We ran r2SCAN on Sr2CoRuO6 (C2/m) and found that its mean atomic volume is 12 Å³/atom.

We ran r2SCAN on BiO₃Sb (Pna2₁) and found that its mean atomic volume is 18 Å³/atom.

We ran r2SCAN on Au₃N₂Ta₆ (C2/m) and found that its mean atomic volume is 15 Å³/atom.

We ran r2SCAN on Fe3Pd4 (C2/m) and found that its mean atomic volume is 14 Å³/atom.